Calculated properties

Within r2SCAN meta-GGA, Ag at the Σ3 (112)[1-10] symmetric tilt grain boundary in bcc Mo (one solute atom per 0.73 nm²) (remark: only its sign was checked against measurements) is found to have a ΔW_sep per solute atom (Rice-Wang), as-cleaved solute site, negative for embrittlement of -1.44 eV and a solute-induced change in work of separation, without solute migration to a more stable surface site of -0.32 J/m^2.
S at the Σ9 symmetric tilt grain boundary with [11̄0] tilt axis and (114) habit plane in fcc Cu (one solute atom per 1.08 nm²) was studied in DFT (PBEsol) (remark: only its sign in r2SCAN was checked against measurements), where its Rice-Wang embrittlement energy per solute atom, signed negative for embrittlers and positive for cohesion enhancers, solute at its lowest-energy site on either fracture surface equals -1.85 eV.
sulfur at the Σ7 (213̄0)[0001] symmetric tilt grain boundary in hcp ruthenium (one solute atom per 0.61 nm²) was studied in DFT (PBEsol) (remark: only its sign in r2SCAN was checked against measurements; the host has moments that may be an artifact), where its Rice-Wang embrittlement energy per solute atom, signed negative for embrittlers and positive for cohesion enhancers, solute at its lowest-energy site on either fracture surface equals -2.67 eV.